Simulation summary

## Ruddlesden–Popper Li2SrNb2O7 (space group Cmcm), under uniaxial strain of -1.5% in the [010] direction
PBE results
computed band gap: 1.79 eV

## tantalum niobium nitride TaNbN2 (space group P-6m2), +3% (0001) biaxial strain
PBEsol results
computed band gap: 0.00 eV